DFT results

Within r²SCAN with spin–orbit coupling, conduction-band electrons in orthorhombic PbBrCl (Pnma, #62) is found to have a highest power factor normalised by the relaxation time at room temperature of 12 ×10¹⁰ W/(m K² s), a highest power factor normalised by the relaxation time at 600 K of 25 ×10¹⁰ W/(m K² s) and a highest power factor normalised by the relaxation time at 900 K of 34 ×10¹⁰ W/(m K² s).